[r²SCAN with spin–orbit coupling] tetragonal YPd5Al2 (I4/mmm), after r2SCAN structural relaxation: average Fermi velocity = 6.99 ×10⁵ m/s
[r²SCAN-D4//ωB97X-D3(BJ)] the gas-phase dissociative ionization e⁻ + GaMe2(NSi2H6) → GaMe(NSi2H6)⁺ + CH3 + 2 e⁻ (remark: not checked against measurements): thermochemical reaction threshold ΔE(0 K) = 9.33 eV